Task: estimate the transition-state theory on rev-vdW-DF2//r2SCAN+rVV10 result for the reaction ZrCl4 → ZrCl3* + Cl* on non-crystalline Si3N4 with 4.3 surface NH2 and 4.3 surface NH per square nanometer (surface cell area 1.16 nm², p = 10 Pa) (remark: this method missed its lab check on sticking probabilities; its edge-sharing tetrahedra may be unusually reactive; one patch of a glass that a learned potential made; the slab has a lower form; with estimated vibrations).
Answer: log10 of the surface reaction rate constant relative to the adsorbed state, k in s⁻¹, T = 250 °C 0.1

Q: What does transition-state theory on rev-vdW-DF2//r2SCAN+rVV10 give for the reaction Ru(C6H6)(chd) → Ru(C6H6)* + chd (Ru(C6H6)(chd) = (benzene)(1,3-cyclohexadiene)ruthenium) at a full inhibitor layer of bis(dimethylamino)dimethylsilane (bound by SiMe2(NMe2)2 + H* → SiC4H12N* + C2H7N; 2.1 per nm²), less one molecule per cell, on a-SiO2 (4.1 OH/nm²) (surface cell area 1.45 nm², p = 10 Pa) (remark: not checked against measurements; from a constrained structure, not a true saddle; one patch of a glass that a learned potential made; the constraint may raise the top; the reference layer relaxed to a lower form; the slab has a lower form; the true top may be higher; with estimated vibrations)?
A: The log10 of the surface reaction rate constant relative to the adsorbed state, k in s⁻¹, T = 250 °C is -22.1.

Q: What does transition-state theory on rev-vdW-DF2//r2SCAN+rVV10 give for the reaction CCTBA → Co2(CO)5(C6H10)* + CO* (CCTBA = dicobalt hexacarbonyl tert-butylacetylene) on clean ruthenium (0001) surface (surface cell area 1.01 nm², p = 10 Pa) (remark: this method missed its lab check on sticking probabilities; a lower path may exist; the adsorbed molecule has a nearly broken bond; with estimated vibrations)?
A: The log10 of the surface reaction rate constant relative to the adsorbed state, k in s⁻¹, T = 250 °C is 9.6.

Q: What does transition-state theory on optB88-vdW//r2SCAN+rVV10 give for the reaction Hf(NMe2)4 → Hf(NMe2)3* + NMe2* (Hf(NMe2)4 = tetrakis(dimethylamido)hafnium) at a full inhibitor layer of C6H6 (bound by C6H6 → C6H5* + ½ H2; 2.7 per nm²) on clean tungsten (110) surface (surface cell area 1.48 nm², p = 10 Pa) (remark: not checked against measurements; from a constrained structure, not a true saddle; the inhibitors move aside, over an unknown barrier; with estimated vibrations)?
A: The log10 of the surface reaction rate constant relative to the adsorbed state, k in s⁻¹, T = 250 °C is -19.9.